First-principles data

- InAl5P6 in C222, -2.25% biaxial strain in the (001) plane: LDA hole mass (harmonic mean over directions) 0.329 m_e
- MgPb3TeS2Se in P1, at 1 GPa: SCAN0 theoretical band gap 1.72 eV
- Lu2Br5 in P21/m, -1.5% uniaxial strain along [010]: r²SCAN+D3(BJ) energy relative to the unstrained cell 1.286 meV/atom, uniaxial stress, positive in tension -1.017 GPa
- LuCu6Se8 in Fm-3m: r²SCAN-L (remark: doubtful: it includes the strain energy of another functional's geometry) formation energy -0.33 eV/atom